Crystal  Space group  Functional  Result
Bi3S2Te  P-3m1, #164  r2SCAN+D4  formation energy -0.3 eV/atom
GeIn2Se  I-42d, #122  GGA-PBEsol  shear modulus 20 GPa; Young's modulus 52 GPa
AlIn2P3  I-4m2, #119  HSE06  complexity factor of the holes in HSE06 1.2; hole mass in HSE06, in the lightest direction 0.46 mₑ; hole mass in HSE06, in the heaviest direction 0.59 mₑ; least vertical distance from the holes' band to the next, near its edge, in HSE06 0.05 eV; assured complexity factor of the holes in HSE06 1.2; assured density-of-states mass of the holes in HSE06 0.55 mₑ
SbV2  Pmmn, #59  r²SCAN  bulk modulus 86 GPa